DFT results

r2SCAN + spin-orbit coupling gives MnFeB [P-1, no. 2] a MCA constant of 0.28 MJ/m³ and a magnetocrystalline energy of 0.025 meV per magnetic atom. r2SCAN + spin-orbit coupling predicts that GdP5 [P21/m] has a MCA constant of 0.20 MJ/m³ and a magnetocrystalline energy of 0.16 meV per magnetic atom. r2SCAN + spin-orbit coupling gives AgFeS2 [I-42d] a MCA constant of 0.036 MJ/m³ and a magnetocrystalline energy of 0.019 meV per magnetic atom. r2SCAN + spin-orbit coupling gives Zr5CoPb3 [P6_3/mcm, no. 193] a MCA constant of 0.0054 MJ/m³ and a magnetocrystalline energy of 0.0066 meV per magnetic atom.